Computed values

formula & space group & case & theory & result \\
\hline
TaVGe & Imma & - & MACE-MPA-0 (machine-learned potential) & shear modulus (Hill average) 78.68 GPa; Young's modulus (Hill average) 208.3 GPa; Poisson's ratio (Hill average) 0.324; longitudinal speed of sound in a polycrystal 5.243 km/s; transverse speed of sound in a polycrystal 2.676 km/s; elastic Debye temperature 359.2 K \\
ordered Mg$_{0.25}$Zn$_{0.75}$O & P$\bar{4}$m2, tetragonal & +2% biaxial strain parallel to (001) & rigid-ion Morse (force field) & volume 11.8 Å³ per atom \\